Simulation summary

formula; symmetry; functional; result; measured
NTiZr2; R-3m, #166; r²SCAN; "ρ_calc 5.96 g/cm3; energy above the lowest-energy combination of other phases 159 meV atom⁻¹; atomization energy per atom 6.12 eV atom⁻¹; DOS at EF 0.60 per eV per atom"; -
H3O5V2; Cm, #8; r2SCAN+D4; "ρ_calc 3.61 g/cm3; energy above the lowest-energy combination of other phases 4 meV atom⁻¹"; H3O5V2 (häggite, C2/m): density = 3.53 g/cm³ (from X-ray cell)
Pt4Si4Y3; Immm, #71; r²SCAN; "ρ_calc 9.91 g/cm3; energy above the lowest-energy combination of other phases 62 meV atom⁻¹; atomization energy per atom 6.05 eV atom⁻¹; DOS at EF 0.31 per eV per atom"; -
Pb2B2O5; P1; r²SCAN; "ρ_calc 7.04 g/cm3; energy above the lowest-energy combination of other phases -9 meV atom⁻¹; atomization energy per atom 5.64 eV atom⁻¹"; -